Calculated properties

cubic In7Pd16Th6 (Fm-3m, cubic), (100) surface / DFT (r2SCAN) / surface energy 1.32 J/m2
monoclinic GaMgAgSe3 (Cm, monoclinic), (112) surface / r²SCAN+rVV10 / surface energy 0.51 J/m2